Computed values

| crystal | space group | system | functional | remark | substitution energy E_sub [eV] |
|---|---|---|---|---|---|
| ordered In0.75Al0.25P0.25As0.75 | Pm | Sn atom occupying an Al lattice site, 1 in every 4 substituted | DFT (PBEsol) | doubtful | 1.19 |
| Nb2MoVS8 | P-6m2 | Se atom occupying a S lattice site (site 2 of 4), 1 in every 24 substituted | HSE06+D3(BJ) | - | 0.38 |
| orthorhombic ditungsten carbide | - | Si atom occupying a C lattice site, 1 in every 8 substituted | HSE06 hybrid DFT | - | 3.83 |
| In2GaAs2Sb | I-4m2 | Cd atom occupying an In lattice site, 1 in every 10 substituted | DFT (PBEsol) | - | 0.49 |
| BaCuSi | P213 | Sr substituting for Ba, 1 in 8 | HSE06 hybrid DFT | - | 0.05 |
| LaVN2 | P3_1 | O atom occupying a N lattice site, 1 in every 18 substituted | DFT (PBEsol) | - | -1.95 |
| K2MnCl4Br2 | I4/mmm | Re atom occupying a Mn lattice site, 1 in every 4 substituted | r²SCAN+rVV10 | - | 1.53 |
| Y2Pd4InGe3 | C222 | La atom occupying an Y lattice site, 1 in every 6 substituted | HSE06 hybrid DFT | - | -0.29 |
| CdInGaO4 | Cm | H atom occupying an O lattice site (next to 2 Cd, 1 Ga and 1 In), 1 in every 16 substituted | SevenNet-l3i5 (machine-learned potential) | - | 2.93 |
| purple plague (AuAl2) | - | Na atom occupying an Al lattice site, 1 in every 32 substituted | r2SCAN meta-GGA | doubtful | 1.25 |
| PdP3 | Im-3 | As substituting for P, 1 in 24 | HSE06 hybrid DFT | doubtful: it includes the strain energy of another functional's geometry | 0.23 |
| LaCuIrGe2 | I-4m2 | Pd atom occupying an Ir lattice site, 1 in every 5 substituted | vdW-DF-C09 | doubtful: it includes the strain energy of another functional's geometry | -0.70 |